Simulation summary

compound, case, method, remark, segregation energy from its most stable site in bulk Rh (negative if bound) [eV]
H diffusion along the coincidence interface of Rh(111) with N-terminated wurtzite AlN(000-1), "surface cell ratio 4:3, misorientation 30°, ε1 = -0.1% and ε2 = -0.1% in AlN", PBEsol, the same calculation in r2SCAN missed its lab check; an idealized interface, 0.07
Re transport along the Σ11 (113)/[1-10] symmetric tilt grain boundary in face-centred cubic Rh, -, r2SCAN, this method missed its lab check; not relaxed in its magnetic state, -0.02
B diffusion along the coincidence interface of Rh(111) with Ti(0001), "matched at 16:13 surface cells, rotated by 13.9°, Ti strained by 1.6% and 1.6%", RPBE, "the same calculation in r2SCAN missed its lab check; an idealized interface; metastable, as the host can rebuild around the defect", -0.21